Simulation summary

Within r2SCAN+rVV10, a shorted capacitor of wurtzite AlN (0001) between W(110) electrodes (10 cation planes thick, bcc W strained to fit the film, abrupt single-domain model) (remark: not checked against measurements) is found to have an out-of-plane zero-field polarization of the structure in the film's middle (counted from the layered hexagonal structure) of 137.0 μC/cm², an electric displacement field in the film's middle of 138.6 μC/cm², an out-of-plane strain in the film's middle (relative to the bulk at the same in-plane lattice) of 0.1 % and a mean out-of-plane polar cation-anion offset in the bulk of 0.59 Å.